DFT results

Within PBE0-D3(BJ)//ωB97X-D3(BJ), the reaction of Si(OCH3)2(OH)2 with H2O to form Si(OCH3)(OH)3 and CH3OH in the gas phase is found to have a reaction enthalpy at 298 K of 2.4 kJ/mol.
An O atom (bonded to 1 In and 2 Zn; 2.52 Å from the defect) at an O vacancy with one H 2.0 Å away (charge -1; as H on metal; the missing O was bonded to 1 In and 3 Zn; the metals nearest to the vacant site are In at 1.6 Å, Zn at 1.9 Å, Zn at 2.1 Å, Zn at 2.6 Å and Zn at 3.3 Å) in a-In-Zn-O (cation ratio In:Zn = 1:1) was studied in r²SCAN (remark: such values missed their lab check; a learned potential made the glass; it may ionize in a larger cell; metals trap two of the electrons, and in HSE06 such forms are almost never as stable as charge +1), where its quadrupole coupling C_Q of ¹⁷O equals 4.57 MHz and its field-gradient asymmetry η equals 0.87.
An O atom (bonded to 2 In and 1 Ga; 3.10 Å from the defect) at an O vacancy (charge 0; the missing O was bonded to 3 In and 1 Ga; nearest metals Ga at 1.5 Å, In at 2.0 Å, In at 2.4 Å, In at 2.5 Å and Ga at 3.5 Å) in a-In-Ga-O (cation ratio In:Ga = 1:1) was studied in HSE06 on r²SCAN geometries (remark: such values missed their lab check; a learned potential made the glass), where its quadrupole coupling C_Q of ¹⁷O equals 4.84 MHz.
An interstitial Cl atom (Cl_{i}) in moly disilicide (I4/mmm) (under 1 bar of Cl2, if no compound forms) was studied in RPBE on rescaled r²SCAN geometries (remark: not checked against measurements), where its log10 of the solubility in Cl atoms per host atom (100 °C) equals -113.4, its log10 of the solubility in Cl atoms per host atom (400 °C) equals -65.0 and its log10 of the solubility in Cl atoms per host atom (800 °C) equals -42.4.
SiC (polytype 4H, P63mc) with 7.6×10²⁰ cm⁻³ of Ti impurities at 1.56% occupancy of the C sublattice (periodic array of neutral dopants, site beside 4 Si (quasi-cubic), at the undoped r2SCAN lattice, site symmetry m) was studied in r²SCAN (remark: not checked against measurements), where its mean nearest-neighbor distance of Ti equals 2.335 Å, its shortest nearest-neighbor distance of Ti equals 2.235 Å, its longest nearest-neighbor distance of Ti equals 2.663 Å, its displacement of Ti from the lattice site equals 1.05 Å, its mean nearest-neighbor distance of the replaced atom in the undoped host equals 1.887 Å and its mean linear lattice strain if the cell were freed equals 0.348 %.
an O vacancy with added 2 H near the interface of Al2O3 on 4H-SiC(0001) (0.8 Å into the amorphous Al2O3 from interface 1, the Si face, (0001), of 4H-SiC against Al2O3) was studied in r²SCAN (remark: one site in one model; the same calculation in HSE06 missed its lab check), where its transition level above valence band of 4H-SiC (+2/0) equals 1.37 eV.
Within r²SCAN, Pd at an Ta site in a-Cu50Ta50 (mean over sites) (remark: this method missed its lab check; a learned potential made the glass; only 2 sites gave a value; sites were chosen for an easy hop of the host's atom) is found to have an activation energy of the vacancy hop relative to Ta's own (barrier difference less binding) of 0.36 eV.
An In atom (bonded to 5 O; 3.51 Å from the defect) at an O vacancy (charge 0; the missing O was bonded to 1 In and 3 Zn; nearest metals Zn at 1.7 Å, Zn at 1.8 Å, In at 2.2 Å, Zn at 2.7 Å and In at 3.0 Å) in a-In-Zn-O (cation ratio In:Zn = 1:2) was studied in r²SCAN (remark: not checked against measurements; a learned potential made the glass; it may ionize in a larger cell; includes a lasting rearrangement of the glass; with the core hole its sign may differ), where its initial-state In 1s binding-energy shift (relative to its element's mean in the defect-free film) equals 0.06 eV and its initial-state In 1s binding-energy shift (relative to the same atom without the defect) equals 0.12 eV.
Within HSE, a H dopant on a Te site (HTe) in BiSbTe3 (P2/m) (an ordered alloy, on the 2n site with 1 Sb + 2 Bi neighbours at a mean 3.04 Å) (remark: this charge state isn't settled) is found to have a distance from the H atom to its nearest neighbour, Sb (charge +1) of 1.75 Å, a displacement of the H atom from the lattice site (charge +1) of 1.22 Å, a distance from the H atom to its nearest neighbour, Sb (charge -1) of 1.73 Å and a displacement of the H atom from the lattice site (charge -1) of 1.29 Å.
an O vacancy with added H near the interface of Al2O3 on In-terminated InAs(001) (0.4 Å into the amorphous Al2O3 from interface 1, the upper cation-terminated (001) face of InAs against Al2O3) was studied in HSE (remark: one site in one model; includes a wider rearrangement of the stack; a lower structure may be missing; the passivant doesn't stay bonded at the defect; its depth differs with its charge; not checked against measurements), where its binding energy (positive if bound) relative to interstitial H 4.5 Å into the amorphous Al2O3 (Fermi level at the VBM of InAs) equals -1.42 eV.
the reactant complex of the gas-phase ligand exchange NiCp(NO) + AlCl3 → NiCl(NO) + AlCpCl2 (singlet) was studied in PW6B95-D3(BJ)//ωB97X-D3(BJ) (remark: not checked against measurements; spin-contaminated), where its enthalpy at 298 K relative to the separated reactants equals -49.7 kJ/mol.
Within r²SCAN, an O atom (bonded to 2 In, 1 Ga and 1 Zn; 2.70 Å from the defect) at interstitial H (charge -1; as H on metal; nearest metals Ga at 1.6 Å, In at 2.9 Å, In at 3.1 Å, Zn at 3.2 Å and In at 3.3 Å) in a-InGaZnO (In:Ga:Zn = 10:1:1) (remark: not checked against measurements; a learned potential made the glass; the structure isn't a minimum in HSE06; usually not the lowest form at this charge; without the cell's charged background, about 0.2 eV higher per unit of positive charge; with the core hole its sign may differ) is found to have an initial-state O 1s binding-energy shift (relative to its element's mean in the defect-free film) of 0.50 eV and an initial-state O 1s binding-energy shift (relative to the same atom without the defect) of -0.48 eV.